Simulation summary

Crystal & Space group & Method & Bulk modulus K [GPa] \\
\hline
ScZrPt6 & P63/mmc & DFT (r2SCAN) & 227 \\
orthorhombic Cd₂ZnSe₃ & Imm2 & DFT (r2SCAN) & 55 \\
tetragonal Dy₅Mg₂ & I4/mmm & DFT (PBEsol) & 42 \\
orthorhombic Ca₅Bi₂Sb₂ & Cmce & r2SCAN+rVV10 & 39 \\